Calculations on Ca on Al's site next to Zn on Al's site in wurtzite AlN (space group P63mc) (charge +1, spin 3/2, about Cs symmetry, nucleus: N with 3 Al at 1.90 to 1.95 Å and 1 Ca at 2.22 Å, with the most spin, mean of 2 alike) with hybrid DFT (HSE06) (remark: a state with opposed spins is lower; the ground state is unsure) yield a ¹⁴N HFC principal value A$_{ii}$ (lowest in magnitude) of -4.14 MHz, a ¹⁴N principal hyperfine coupling constant (middle by magnitude) of -4.22 MHz, a ¹⁴N hyperfine A-tensor eigenvalue with the largest absolute value of 31.1 MHz and a core-polarization contribution to the ¹⁴N isotropic hyperfine coupling constant of -11.7 MHz.

Calculations on the Li$_{\mathrm{Ga}}$–Si$_{\mathrm{Ga}}$ center in GaN (charge 0, spin 1/2, about Cs symmetry, nucleus: N with 3 Ga at 1.94 Å, with the most spin) with hybrid DFT (HSE06) yield a ¹⁴N HFC principal value A$_{ii}$ (lowest in magnitude) of -7.20 MHz, a ¹⁴N principal hyperfine coupling constant (middle by magnitude) of -7.20 MHz, a ¹⁴N hyperfine A-tensor eigenvalue with the largest absolute value of 103 MHz and a core-polarization contribution to the ¹⁴N isotropic hyperfine coupling constant of -37.1 MHz.